{"formula": "NaCu3Ru2S6", "sg": "C2/m, No. 12", "xc": "PET-OMAD-S (machine-learned potential)", "volume [Å³ per atom]": 19.1}
{"formula": "GaInB2N4", "sg": "P3m1, No. 156", "xc": "rev-vdW-DF2", "DOS near E_F (about ±0.2 eV) [states/eV per atom]": 0.566}
{"formula": "Li2YInO4", "sg": "I-4m2, No. 119", "xc": "SevenNet-l3i5 (machine-learned potential)", "formation enthalpy [eV atom⁻¹]": -2.29}
{"formula": "KV3F10", "sg": "P63mc, No. 186", "xc": "r²SCAN", "net magnetization [μB per atom]": 0.43}
{"formula": "Cd7S2Se5", "sg": "Immm, No. 71", "case": "ordered, space group Immm, 43% unlike pairs", "xc": "RPBE", "energy measured from that of the Immm ordering with an unlike-pair fraction of 48% [meV/atom]": 0.905}
{"formula": "In2GaPAs2", "sg": "Cm, No. 8", "xc": "SCAN", "calculated direct band gap [eV]": 0.448}
{"formula": "beta-Li3PO4", "sg": "Pmn21", "case": "+1.5% biaxial strain in the (100) plane, other dimensions held", "xc": "GGA-PBE", "mean NN distance [Å]": 1.713, "smallest first-neighbour distance of phosphorus [Å]": 1.561, "maximum first-shell bond length around phosphorus [Å]": 1.565}
{"formula": "alpha-molybdenum disilicide", "sg": "I4/mmm, No. 139", "xc": "GGA-PBE", "lowest ω_opt(Γ) (< 0 if imaginary) [cm-1]": 266.8}
{"formula": "CoNi2Si6", "sg": "Immm, No. 71", "case": "under biaxial strain of +2.25% in the (001) plane", "xc": "GGA-PBEsol", "maximum first-shell bond length around silicon [Å]": 2.358, "strain along the (001) plane normal [%]": -1.490}
{"formula": "Ta4VN5", "sg": "P-6m2", "case": "-1.6% biaxial strain in the (0001) plane", "xc": "GGA-PBEsol", "volume [Å³ per atom]": 10.0}
{"formula": "Nb2RuCo", "sg": "P4/mmm, No. 123", "xc": "optB86b-vdW", "remark": "not the ground state", "DOS near E_F (about ±0.2 eV) [states/eV per atom]": 1.115, "mean Fermi speed [10⁵ m/s]": 2.779, "spin polarization P close to the Fermi level [%]": -8.62, "maximum atom-resolved spin moment [Bohr magnetons]": 1.208}
{"formula": "Sr3HfSn2O9", "sg": "P4/mmm, No. 123", "xc": "MACE-MPA-0 (machine-learned potential)", "isotropic shear modulus μ (Hill approximation) [GPa]": 89.42, "isotropic Young's modulus in the Voigt–Reuss–Hill (VRH) scheme [GPa]": 222.9, "elastic modulus C11 [GPa]": 291.6, "elastic modulus C12 [GPa]": 72.28, "elastic modulus C13 [GPa]": 74.58, "elastic modulus C33 [GPa]": 292.6}
{"formula": "ScInAl2O6", "sg": "P-3m1, No. 164", "case": "uniaxial strain ∥ [11-20]: +2%", "xc": "GGA-PBEsol", "a-axis length [Å]": 3.240, "c-axis length [Å]": 11.62, "calculated density [g/cm^3]": 4.803, "mean NN distance [Å]": 1.920, "smallest first-neighbour distance of aluminum [Å]": 1.852, "maximum first-shell bond length around aluminum [Å]": 1.888}
{"formula": "Ag2AlGaTe4", "sg": "I-4, No. 82", "xc": "PET-OMAD-S+D3(BJ) (machine-learned potential)", "elastic modulus C44 [GPa]": 22.76}
{"formula": "Sn3CdO4", "sg": "P4mm, No. 99", "xc": "PBE0@PBE", "calculated direct band gap [eV]": 2.541}
{"formula": "LiMn2N2F2", "sg": "Cm, No. 8", "xc": "GGA-PBE", "remark": "not the ground state", "volume [Å³ per atom]": 11.6}